When the recoil ejection of SiCl from the surface of Si<sub>0.5</sub>Ge<sub>0.5</sub>(100)-(2×1) with one H per dimer atom and 4.9 Cl per nm² substituted for H (single 7.965 eV recoil event, entire SiCl fragment knocked perpendicularly away from the surface, initially held by 3 Si–Ge bonds with its Si atom 2.03 Å lower than the highest atom, lateral cell area 1.22 nm², 0 K) is calculated with r²SCAN molecular dynamics, the SiCl kinetic energy perpendicular to the surface at 12.22 fs is 6.84 eV, the SiCl kinetic energy perpendicular to the surface at 23.82 fs is 4.94 eV, the SiCl kinetic energy perpendicular to the surface at 36.7 fs is 3.37 eV, the SiCl kinetic energy perpendicular to the surface at 54.3 fs is 2.44 eV, the SiCl kinetic energy perpendicular to the surface at 74.1 fs is 1.90 eV and the SiCl kinetic energy perpendicular to the surface at 96.1 fs is 1.47 eV.